Simulation summary

Calculations on a two-atom system of uncharged Ge and Ag in free space (lowest electronic state found, the interaction energy over the bare nuclei's repulsion) with scalar-relativistic r2SCAN (remark: not checked against measurements) yield a screening function at r = 2.2 Å of -0.000168.
With harmonic transition-state theory on RPBE//rev-vdW-DF2, we obtain for the reaction SiH2N(CH3)2* → N(CH3)2* + SiH2* on Si-terminated PtSi(011) (axes b < a < c) a base-10 logarithm of the forward reaction rate constant in s⁻¹ at 200 °C of 8.1, a base-10 logarithm of the forward reaction rate constant in s⁻¹ at 300 °C of 9.0, a base-10 logarithm of the forward reaction rate constant in s⁻¹ at 400 °C of 9.7 and a 300 °C reverse rate constant per site at unit coverages, log10(k/s⁻¹) of 6.4.
With r2SCAN+rVV10, we obtain for one H2 molecule in ZrO$_2$ in non-crystalline form (at one cell's lowest site, centred 2.45 Å from the nearest atom of the undisturbed glass, closest contact H to O 2.38 Å, at rest) (remark: a learned potential made the glass; for the intact gas, which may also react with the glass) a harmonic vibrational frequency of the guest's highest mode with the glass atoms frozen of 4290 cm⁻¹, a 2nd highest guest harmonic frequency in the frozen-host approximation of 620 cm⁻¹, a 3rd highest harmonic eigenfrequency of the guest with the glass immobilised of 560 cm⁻¹, a harmonic wavenumber ν̃ of the 4th highest guest mode in a rigid glass matrix of 480 cm⁻¹, a harmonic wavenumber ν̃ of the 5th highest guest mode in a rigid glass matrix of 410 cm⁻¹ and a harmonic wavenumber ν̃ of the 6th highest guest mode in a rigid glass matrix of 280 cm⁻¹.
Calculations on the reaction CH3CH2CH2* → CH3CHCH2* + H* on Si-terminated NbSi2(10-12) with RPBE//rev-vdW-DF2 (remark: not checked against measurements) yield a ΔE$_{rxn}$ (species adsorbed separately) of 0.48 eV.
With ωB97M(2)//PBE0-D3(BJ), we obtain for the gas-phase reaction Ru(PF3)5 → Ru(PF3)4 + PF3 (remark: the same calculation in ωB97M-V missed its lab check) a reaction enthalpy at 298 K of 190.0 kJ mol⁻¹.
Calculations on a Zn atom (bonded to 5 O at 1.93 to 2.25 Å) in am-InGaZnO$_4$ (defect-free, quenched sample 3) with LAK on r2SCAN geometries (remark: such values missed their lab check; a learned potential made the glass) yield a ⁶⁷Zn quadrupolar coupling constant C_Q of -31.8 MHz.
With PBEsol + spin-orbit coupling + Landauer transport, we obtain for the Σ85 (13 1 0)[001] symmetric tilt grain boundary in bcc W (remark: the same calculation in r2SCAN missed its lab check) an AR of 0.482 fΩ m², a 1 − T̄ (T̄ = mean electron transmission probability) of 28.2 % and a Landauer conductance per unit area of 0.5853 ×10¹⁵ S/m².
With r2SCAN+rVV10 on r2SCAN geometries, we obtain for an additional zinc atom in the amorphous AlN matrix (Fermi level at mid-gap) (remark: not checked against measurements; a learned potential made the glass; no lower charge was tried) an equilibrium charge state of 0.00 e.
Calculations on the reaction O-SiMe2(NMe2)* + H2O → O-SiMe2(OH)* + HNMe2 (co-reactant's ligand exchange; following O-H* + SiMe2(NMe2)2 → O-SiMe2(NMe2)* + HNMe2; the grafted Si is bonded to one O of the surface) on amorphous SiO$_2$ surface with an OH density of 4.1 nm⁻² (1.45 nm² cell) with RPBE//r2SCAN+rVV10 (remark: not checked against measurements; one patch of a glass that a learned potential made) yield a binding energy before reaction (negative if bound) of -0.34 eV, an overall reaction energy, from separated reactants to separated products of -0.70 eV, a reaction energy from separated reactants to adsorbed products, before desorption of -0.26 eV and a desorption energy of the gaseous product of -0.44 eV.
Calculations on the ligand transfer F* + AlCl(CH3)2 → Cl* + AlF(CH3)2, which hands Cl to a top Hf atom (originally bonded to 6 F) on amorphous HfF$_4$ (a-HfF$_4$) (1.39 nm² cell) with r2SCAN+rVV10 (remark: this method missed its lab check on barriers; a barrierless path may exist; a ligand has nearly transferred in the adsorbed state; a lower path may exist; much of the barrier may be the way back from a partly reacted state; one site of one small amorphous model) yield an activation barrier relative to the adsorbed state of 0.99 eV and an E$_a$,overall (largest rise from any state to a later one, incl. desorption) of 1.80 eV.
Calculations on a two-atom system of uncharged Rb and Cd in free space (lowest electronic state found, spin-unrestricted) with scalar-relativistic ωB97M-V (remark: unlike r2SCAN's) yield a net number of unpaired spins at a separation of 0.4 Å of 1 and a net number of unpaired spins at a separation of 0.5 Å of 1.
Calculations on the initial uptake of trichloro(cyclopentadienyl)hafnium after the inhibitor acetylacetone (enol) (100 Pa; a layer with a one-molecule gap in each cell wherever it stays) on bare W(110) surface relative to amorphous SiO$_2$ with 4.1 OH nm⁻² (precursor at 10 Pa) with transition-state theory on rev-vdW-DF2//r2SCAN+rVV10 (no better than guessing on published processes) (remark: this method missed its lab check on sticking probabilities; first steps on ideal surfaces, not a film's selectivity; one patch of a glass that a learned potential made; the slab has a lower form; this approach missed its lab check on selectivity; uptake on SiO2 may be too low; uptake on W(110) may be too high) yield a lg of the substrate-to-substrate uptake rate ratio, W(110) divided by SiO$_2$, T = 150 °C of 2.3 and a lg of the substrate-to-substrate uptake rate ratio, W(110) divided by SiO$_2$, T = 250 °C of 3.1.